## the gas-phase reaction HfCl3(OEt) → HfHCl3 + MeCHO
transition-state theory on ωB97M(2)//PBE0-D3(BJ) results
remark: not checked against measurements; the saddle lies below the separated products
log10 k_uni (s⁻¹) in the high-pressure limit at 200 °C: -11.4
log10 k_uni (s⁻¹) in the high-pressure limit at 300 °C: -6.5
log10 k_uni (s⁻¹) in the high-pressure limit at 400 °C: -3.5

## the reaction MoBr* → Mo* + Br* on Mo(321)
r2SCAN+rVV10//rev-vdW-DF2 results
remark: the same calculation in rev-vdW-DF2 missed its lab check; no saddle, as the path falls straight to the products
energy barrier of the proposed pathway from the adsorbed reactant: 0.10 eV

## TiN(100) (clean surface), butylamine adsorbed, 1.16 nm² surface unit cell, gas-phase pressure of 10 Pa
transition-state theory on r2SCAN+rVV10 results
remark: not checked against measurements
log10 θeq of the intact molecule at 250 °C, neglecting reactions: -1.6

## SiHN(C(CH3)(NCH(CH3)2))(CH(CH3)2) adsorbed on Ni-terminated δ-Ni2Si(100) (axes b < a < c)
rev-vdW-DF2 results
shortest N-Ni distance (adsorbate N, surface Ni): 1.98 Å
shortest H-Ni distance (adsorbate H, surface Ni): 1.59 Å
shortest Si-Ni distance (adsorbate Si, surface Ni): 2.15 Å
shortest bond from adsorbate Si to surface Si: 2.74 Å
longest intra-adsorbate C-C bond length: 1.53 Å
longest intra-adsorbate C-N bond length: 1.49 Å